Calculated properties

## HfO<sub>2</sub>:(Mg,Ta) in the polar Pca2₁ phase, on 3.12% and 6.25% of cation sites respectively, stress-free, one quasi-random Hf29Ta2MgO64 cell, uniform polarization reversal with the polar and spacer layers swapping roles
PBEsol results
remark: not checked against measurements
ferroelectric switching energy barrier: 77.9 meV per formula unit
ΔE between final and initial polarization states, E<sub>final</sub> − E<sub>initial</sub>, with dopants kept on their original sites: -1.2 meV per formula unit
switched charge density along c divided by two (P<sub>s</sub>): 54.2 μC/cm2

## wurtzite ZnO with 16.7% Na and 16.7% Ga on the cation sublattice, stress-free, one quasi-random Zn32Na8Ga8O48 cell, lowest unconstrained path found for polarization reversal in 48 formula units
LDA results
remark: not checked against measurements
ferroelectric switching energy barrier: 45.6 meV per formula unit

## HfO<sub>2</sub> (polar orthorhombic, No. 29) doped with Sc on 3.12% of cation sites and H on 1.56% of anion sites, stress-free, one quasi-random Hf31ScO63H cell, uniform polarization reversal through the tetragonal structure
HSE06 on r²SCAN+rVV10 geometries results
remark: not checked against measurements
ferroelectric switching energy barrier: 77.1 meV per formula unit

## polar orthorhombic (Pca21) ZrO<sub>2</sub> with Ti on 12.5% of the cation sites, (001) film at -2% biaxial strain, one quasi-random Zr28Ti4O64 cell, uniform polarization reversal through the tetragonal structure
HSE06 on r²SCAN+rVV10 geometries results
remark: not checked against measurements
ferroelectric switching energy barrier: 46.9 meV per formula unit